Computed values

formula & system & theory & remark & shortest adsorbate–surface H–Hf distance [angstrom] & shortest adsorbate–surface F–Hf distance [angstrom] & shortest hydrogen bond donated by the adsorbate's F-H group, H···O distance [angstrom] & largest change in F–H bond distance upon adsorption [angstrom] \\
\hline
HF adsorbed on hydroxylated m-HfO2(-111), 2.3 terminal + 2.3 bridging OH nm⁻² & coverage 0.76 per nm², intact & r2SCAN+rVV10 & at best metastable, as a reacted form is lower in r2SCAN+rVV10 & 2.34 & 2.30 & 1.55 & 0.072 \\